According to PBEsol, hexagonal ReMoP₂ (P6₃/mmc) has a mean density of states in a window of roughly ±0.2 eV centred on EF of 0.380 states/eV per atom, a Hill-averaged shear modulus GH of 133.7 GPa, a Hill Young's modulus EH of 341.2 GPa, a c11 of 350.2 GPa, a c12 of 167.2 GPa and a c13 of 196.6 GPa.
According to r2SCAN, trigonal SnTi₃C₂Se₂ (P3m1) (under 2 GPa) has a lattice parameter along the a axis of 3.301 angstrom, a c of 12.93 angstrom, a crystal density of 6.047 g/cm^3, a mean nearest-neighbor separation of 2.310 angstrom, a minimum first-shell distance around Sn of 2.487 angstrom and a longest Sn–neighbour distance in the first coordination sphere of 2.487 angstrom.